{"compound": "clean Ru(10-10)", "system": "recoil ejection of Ru from the surface, kick along the outward normal to the Ru atom, which has 10 Ru-Ru bonds to the surface and lies 0.68 Å below the highest atom, 0.92 nm² cell at 0 K, one trajectory after a recoil of 8.884 eV", "method": "r2SCAN molecular dynamics", "magnetic moment within the Ru's atomic spheres (at 109.38 fs) [μB]": 3.00, "magnetic moment within the Ru's atomic spheres (at 139.52 fs) [μB]": 3.09, "magnetic moment within the Ru's atomic spheres (at 175.38 fs) [μB]": 3.17, "magnetic moment within the Ru's atomic spheres (at 223.38 fs) [μB]": 3.24}
{"compound": "the aqueous oxidation of the Si-Ge bond of SiH2(GeH3)-GeH3 (a cluster model of SiGe) by H2O2", "system": "6 further explicit waters, etchant at 1 mol/L, multistep oxidation", "method": "r2SCAN-D4/SMD//B3LYP-D4", "remark": "this method missed its lab check", "Gibbs energy of the reactant complex relative to the separated reactants (25 °C) [kJ/mol]": 28.5, "Gibbs energy of the intermediate relative to the separated reactants (adduct, 25 °C) [kJ/mol]": 76.6, "Gibbs energy of the second transition state relative to the separated reactants (Ge-O forms, Si-Ge breaks, O-O breaks and 3 H transfers, 25 °C) [kJ/mol]": 77.9}
{"compound": "HfZrO4 (HZO)", "space_group": "Pc", "system": "nearest-neighbor C_O–Sc_Hf pair, polar orthorhombic phase, Hf and Zr in alternate (001) planes, charge 0, spin 1/2, on the O site with 2 Hf and 1 Zr at a mean 2.11 Å, about C1 symmetry, nucleus: C with 1 O at 1.39 Å, 1 Hf at 2.23 Å, 1 Sc at 2.26 Å and 2 Zr at 2.36 to 2.60 Å, part of the defect and with the most spin", "method": "r2SCAN on HSE06 geometries", "remark": "this charge is never the stable one", "net spin on the atom (in its Voronoi cell) [electrons]": 0.598}
{"compound": "reconstructed clean C54-TiSi2(001) after adsorption of 3.8 I per nm²", "system": "1.57 nm² cell", "method": "r2SCAN+rVV10", "remark": "a rebuilt layer, which a real surface needn't reach; r2SCAN+rVV10's magnetism here may be an artefact", "mean Bader charge (added I bonded to 1 Ti) [e]": -0.48, "mean I-Ti bond length (added I bonded to 1 Ti) [Å]": 2.634}
{"compound": "β-gallium oxide", "system": "Cd_Ga, on the Ga site with 6 O neighbours at a mean 2.00 Å, net spin 2 μB at charge +1 and 1 μB at charge 0", "method": "DD-r2SCAN", "transition level above valence band (+1/0) [eV]": 1.29, "transition level below conduction band (+1/0) [eV]": 4.25}
{"compound": "ScCp2Cl adsorbed on Al/Sc-terminated Al3Sc(111) precovered with 5.4 C2H5 per nm²", "system": "2.03 nm² cell", "method": "RPBE//rev-vdW-DF2", "remark": "the same calculation in rev-vdW-DF2 missed its lab check on clean surfaces; it binds differently on the clean surface", "change in adsorption energy from the clean surface (positive if weaker) [eV]": 0.64}
{"compound": "slab model of the orthorhombic Pca21 Hf0.5Zr0.5O2 (111) surface (free-standing, 6 cation layers)", "system": "polar axis c, Hf and Zr in alternate planes, with 1 × (OH⁻ added on the positive face and H⁺ added on the negative face), doped with 2 Y for Hf and 1 O vacancy per 45 Å² cell, dopants in the outermost cation layer at the polarization's negative face", "method": "LDA on r2SCAN+rVV10 geometries", "remark": "the same calculation in r2SCAN+rVV10 missed its lab check; includes a lasting rearrangement of the host; the doped film is only metastable with the dopants in the middle", "segregation energy from the film's middle (negative if favorable) [eV per Y]": -0.736}
{"compound": "molybdenum diffusing along a symmetric Σ3 (111)[1-10] tilt boundary in FCC iridium", "method": "PBEsol", "remark": "the same calculation in r2SCAN missed its lab check", "activation energy including any defect formation (along [1-10]) [eV]": 4.19, "activation energy including any defect formation (along [11-2]) [eV]": 4.19, "activation energy in the easiest direction minus the bulk's [eV]": -0.77, "activation energy in the easiest direction minus the bulk's, plus the segregation energy [eV]": -0.85}
{"compound": "fluorinated monoclinic HfO2(-111), with 18.3 F per nm²", "system": "etch step *HfF4 + HF(g) → *HfF4-F + H (on 1 O) (HF splitting its H-F bond), at a site where one Hf atom starts bonded to O at 1.96, O at 1.98, O at 2.22, F at 2.01, F at 2.05, F at 2.14, F at 2.34 Å, 1.31 nm² cell", "method": "ωB97M-V//r2SCAN+rVV10", "remark": "not checked against measurements; the surface is metastable, as it has a lower form", "activation barrier (from the adsorbed state) [eV]": 1.33, "transition-state energy (relative to the separated reactants) [eV]": 0.60, "reverse barrier (from the adsorbed state) [eV]": 0.39}
{"compound": "short-circuited Ag(111)/Pca2_1-Hf0.5Zr0.5O2(001)/Ag(111) heterostructure", "system": "8 cation planes thick, ordered alloy, fcc Ag strained to fit the film, abrupt single-domain model, polarization counted from cubic fluorite, polarized from bottom to top, with one O moved from the film's outermost layer into the electrode at the top interface, one per 79 Å², neutral cell, planes counted from the interface that the polarization points away from", "method": "r2SCAN+rVV10", "remark": "not checked against measurements", "mean cation Bader charge in cation plane 1 [e]": 2.58, "mean cation Bader charge in cation plane 2 [e]": 2.66, "mean cation Bader charge in cation plane 3 [e]": 2.67, "mean cation Bader charge in cation plane 4 [e]": 2.67, "mean cation Bader charge in cation plane 5 [e]": 2.67, "mean cation Bader charge in cation plane 6 [e]": 2.67}
{"compound": "*CoH(PF3)3 → *Co(PF3)3 + *H on the Co/Si-terminated CoSi2(110) facet", "method": "harmonic transition-state theory on rev-vdW-DF2", "remark": "this method missed its lab check on barriers", "log10 of the forward rate constant in s⁻¹ (200 °C)": 11.1, "log10 of the forward rate constant in s⁻¹ (300 °C)": 11.6, "log10 of the forward rate constant in s⁻¹ (400 °C)": 11.9, "log10 of the backward rate constant in s⁻¹ (300 °C, per site at unit coverages)": 9.3}
{"compound": "α-cristobalite SiO2(101) surface with 4.9 single silanol groups per nm²", "system": "band of the O-O stretch of OH bonded to Hf and O (one mode per cell) at the reacting site after the step O-HfCl3* + H2O2 → O-HfCl2(OOH)* + HCl (earlier: HfCl4 binds at O-H and loses Cl as HCl), 1.6 nm² cell", "method": "PBEsol", "remark": "not checked against measurements; the product may have lower forms", "infrared intensity (per cell, field normal to the surface) [km/mol]": 28}
{"compound": "gaseous MnEt(CO)4⁺", "system": "doublet, cation of: tetracarbonyl(ethyl)manganese", "method": "ωB97M-V//ωB97X-D3(BJ)", "electronic energy of the quartet relative to the doublet [eV]": 0.65}
{"compound": "diamond (Fd-3m) with As on 3.12% of the C sites (5.5×10²¹ cm⁻³)", "system": "periodic array of neutral dopants, at the undoped r2SCAN lattice, no spin-orbit coupling", "method": "TASK on r2SCAN geometries", "remark": "not checked against measurements", "band velocity relative to the undoped band's (corrected for the array's band folding, at the Fermi surface)": 0.96, "spectral weight kept by the unfolded band (at the Fermi surface) [%]": 93, "share of the band on As (at the Fermi surface) [%]": 14, "share of the band on the replaced atom before doping (at the Fermi surface) [%]": 3.1}
{"compound": "amorphous gallium zinc oxide with an atomic Ga:Zn ratio of 2:1", "system": "Ga atom (bonded to 4 O; to 5 O without the defect; 2.46 Å from the defect) at an O vacancy (charge +2; the missing O was bonded to 3 Ga; nearest metals Ga at 1.7 Å, Ga at 1.9 Å, Ga at 2.5 Å, Ga at 3.3 Å and Zn at 3.3 Å)", "method": "r2SCAN", "remark": "such values missed their lab check; a learned potential made the glass; includes a lasting rearrangement of the glass", "quadrupole coupling C_Q of ⁷¹Ga [MHz]": 34.0, "field-gradient asymmetry η": 0.13}
{"compound": "HfSiO4 (hafnium silicate)", "space_group": "I41/amd", "system": "nearest-neighbor Al_Si–F_O pair, charge -1, spin 1/2, about Cs symmetry, nucleus: O with 1 Si at 1.60 Å and 2 Hf at 2.14 to 2.18 Å, 2.14 Å from the atom with the most spin", "method": "PBEsol on HSE06 geometries", "remark": "this charge is never the stable one; the sign means little, as η is near 1", "quadrupole coupling eQVzz/h of ¹⁷O [MHz]": 2.58}